Simulation summary

- palladium nickel silicide PdNiSi in Amm2, (010) surface, 5.6 Å thin film: DFT (r2SCAN) WF 4.82 eV
- strontium chloride SrCl₂, (010)-oriented film, thickness ~13 Å, I replacing the outermost Cl atoms: revPBE+D3(BJ) ionization energy 6.58 eV
- tetragonal SrWO₄, P incorporated on the O sublattice (P_O), 1-in-16 replacement: DFT (PBE) calculated largest spacing between adjacent energy levels near the Fermi level 1.728 eV, calculated ε(lowest unoccupied) − ε(highest occupied) 0.418 eV
- Cu3Au-type PtNi₃, (111) surface, 4.2 Å thin film: WC electronic density of states near the Fermi level (within about 0.2 eV) 1.856 states/eV per atom, spin polarisation in the vicinity of the Fermi level -76.88 %, max. atomic spin moment ms 0.780 μB
- ordered Ta₀.₅Nb₀.₅C in P4/mmm, (110) surface, 8.9 Å thin film: vdW-DF-cx calculated band gap 0.00 eV
- 1T-CrTe2 in P-3m1, sheet, 2 layers: DFT (PBE) calculated band gap 0.00 eV
- ordered W₀.₅Mo₀.₅Al₅ in P312, In incorporated on the Al sublattice (In_Al) (site 4 of 5), 1-in-40 replacement: DFT (PBEsol) a-axis lattice constant 4.897 Å, cell length c 8.846 Å, average distance from the impurity site to the 12 nearest atoms 2.845 Å, change in average atomic volume 1.047 %
- manganese nickel titanium oxide MnNiTi₂O₆ in R3: optB88-vdW (remark: not the ground state) calculated band gap 0.25 eV
- orthorhombic PtSi, (010) surface, 7.3 Å thin film: r2SCAN+rVV10 WF 5.01 eV; vs experimental value: PtSi (Pnma): work function = 5.4 eV (300 K)
- niobium tungsten selenide NbWSe₄ in P6̄m2, Cr incorporated on the Nb sublattice (Cr_Nb), 1-in-4 replacement: hybrid DFT (HSE06) total spin magnetic moment of the cell 2.819 μB, max. atomic spin moment ms 2.857 μB
- ordered In₀.₇₅Ga₀.₂₅P₀.₂₅Sb₀.₂₅As₀.₅ in Pm: PBE0 (remark: doubtful: the step to a band edge, which was taken from another method's bands, may not hold here) calculated band gap 0.00 eV
- Al2 B3 In1 Sb6 in Cm: DFT (PBEsol) calculated band gap 0.00 eV